Compound, Space group, System, Functional, Remark, ΔEf [eV/atom]
InYI, "P-3m1, No. 164", -, HSE06+D3(BJ), doubtful: it includes the strain energy of another functional's geometry, -1.2
Au3Cu3Pt2, "P2/m, No. 10", -, GGA-PBEsol, -, 0.0
PdCu4In, F-43m, -, rMS-RPBEl, doubtful: it includes the strain energy of another functional's geometry, -0.1
HfTa2Mn3, I4/mmm, I4/mmm order with 56% unlike pairs, MACE-MPA-0 (machine-learned potential), -, -0.3
Al3Co4V, "P4/mmm, No. 123", -, GGA-PBEsol, -, -0.5
Al2Co, "I4/mmm, No. 139", -, MACE-MPA-0 (machine-learned potential), -, -0.4
PtAg15, P-6m2, -, GGA-PBEsol, -, 0.0
Pt5Mo3, "P4/mmm, No. 123", -, HSE, -, -0.3